| formula | symmetry | system | method | remark | formation enthalpy [eV] |
|---|---|---|---|---|---|
| lithium hydroxide (LiOH) | P4/nmm | neutral H vacancy, 24-atom host supercell, chemical potentials taken from the elemental phases | PBEsol+D3(BJ) | doubtful: it includes the strain energy of another functional's geometry | 3.43 |
| Fe₄Co₃Ni | Pmmm | neutral Fe vacancy (next to 6 Co and 2 Ni), 32-atom host supercell, chemical potentials taken from the elemental phases | DFT-r2SCAN | - | 1.93 |
| WSSe | Pnnm | neutral antisite Se on the W sublattice, 24-atom host supercell, chemical potentials taken from the elemental phases | PET-OMat-S+D3(BJ) (machine-learned potential) | - | 5.05 |
| Ca₂Pt₃AgGe₄ | P4̄m2 | neutral Pt vacancy (4-fold site), 30-atom host supercell, chemical potentials taken from the elemental phases | DFT-PBEsol | - | 1.83 |
| AlOCl | - | neutral Cl vacancy in a sheet, 24-atom cell, from the pure elements | MACE-MPA-0+D3(BJ) (machine-learned potential) | - | 3.58 |
| IrCuB | Fdd2 | neutral Cu vacancy, 24-atom host supercell, chemical potentials taken from the elemental phases | optB88-vdW | doubtful: it includes the strain energy of another functional's geometry | 0.62 |
| Sc4AuZnGa2 | R-3m | neutral Sc-on-Au antisite, 32-atom cell, from the pure elements | DFT-PBEsol | - | 2.01 |
| Pd5HgSe | P4/mmm | neutral Pd interstitial, 28-atom cell, from the pure elements | optB88-vdW | doubtful: it includes the strain energy of another functional's geometry | 1.46 |
| ordered W₁.₅Mo₀.₅C | P2/m | neutral C vacancy (site 3 of 4), 36-atom host supercell, chemical potentials taken from the elemental phases | DFT-HSE06 | doubtful: it includes the strain energy of another functional's geometry | 0.79 |
| NbZn₂Ga | P4/mmm | neutral Ga vacancy, 32-atom host supercell, chemical potentials taken from the elemental phases | optB88-vdW | doubtful: it includes the strain energy of another functional's geometry | 1.47 |
| TiPd₆In | P4/mmm | neutral Pd vacancy (next to 2 In, 8 Pd and 2 Ti), 32-atom host supercell, chemical potentials taken from the elemental phases | DFT-HSE06 | doubtful: it includes the strain energy of another functional's geometry | 1.90 |
| ScInAl₆N₈ | P3m1 | neutral Al vacancy (site 3 of 6), 48-atom host supercell, chemical potentials taken from the elemental phases | SevenNet-0 (machine-learned potential) | - | 8.93 |
| TaVSi₂As₂ | P4mm | neutral antisite As on the Si sublattice, 24-atom host supercell, chemical potentials taken from the elemental phases | DFT-PBEsol | - | 0.86 |
| MgZr₃ | Pmmn | neutral Mg vacancy, Mg-rich limit, 32-atom supercell | DFT-PBEsol | - | 2.47 |
| ordered GeSe₀.₂₅Te₀.₇₅ | Cm | neutral antisite Se on the Te sublattice (site 1 of 2), 24-atom host supercell, chemical potentials taken from the elemental phases | WC | doubtful: it includes the strain energy of another functional's geometry | -0.18 |
| In3Ga3P2As4 | P1 | neutral As vacancy (site 3 of 4), 24-atom cell, from the pure elements | DFT-PBEsol | - | 1.93 |